Relaxed structures from a DFT study of gaseous TePhCl; name: chloro(phenyl)tellurium

They can include metastable forms and fragments. An ion may have rearranged or come apart. Learned potentials proposed many of the starting structures.

The neutral form of TePhCl (6 C, 1 Cl, 5 H and 1 Te atoms, singlet), relaxed in ωB97X-D3(BJ):
13
pbc="F F F"
Te 1.606 -1.623 -2.133
C 0.704 0.853 -0.619
C -0.069 1.593 0.277
C -1.091 0.97 0.997
C -1.342 -0.393 0.825
C -0.571 -1.137 -0.069
C 0.454 -0.515 -0.793
H 1.507 1.335 -1.182
H 0.128 2.66 0.413
H -1.694 1.551 1.7
H -2.142 -0.879 1.391
H -0.761 -2.205 -0.202
Cl 3.272 -2.209 -0.606

The cation of TePhCl (6 C, 1 Cl, 5 H and 1 Te atoms, charge +1, doublet), relaxed in ωB97X-D3(BJ):
13
pbc="F F F"
Te 2.294 -1.135 -1.649
C 0.722 1.069 -0.564
C -0.283 1.706 0.153
C -1.218 0.944 0.865
C -1.157 -0.458 0.866
C -0.161 -1.115 0.156
C 0.777 -0.344 -0.559
H 1.453 1.666 -1.121
H -0.341 2.797 0.159
H -2.008 1.448 1.428
H -1.894 -1.037 1.428
H -0.11 -2.206 0.154
Cl 1.924 -3.333 -1.317

The anion of TePhCl (6 C, 1 Cl, 5 H and 1 Te atoms, charge -1, doublet), relaxed in ωB97X-D3(BJ):
13
pbc="F F F"
Te 2.231 -1.144 -1.931
C 0.569 1.116 -0.74
C -0.388 1.731 0.071
C -1.164 0.968 0.949
C -0.966 -0.415 1.001
C -0.009 -1.034 0.193
C 0.773 -0.274 -0.692
H 1.169 1.725 -1.424
H -0.528 2.817 0.014
H -1.915 1.448 1.585
H -1.566 -1.027 1.684
H 0.146 -2.116 0.234
Cl 1.646 -3.794 -0.942
